{"compound": "(CH3)3CNH2 adsorbed on Ru(0001) precovered with 1.3 cod per nm²", "system": "1.59 nm² cell, cod: 1,5-cyclooctadiene", "method": "rev-vdW-DF2", "smallest bond length between N of the adsorbate and Ru of the surface [angstrom]": 2.25, "length of the longest C-C bond within the adsorbed species [angstrom]": 1.54, "C–N bond length in the adsorbate [angstrom]": 1.50}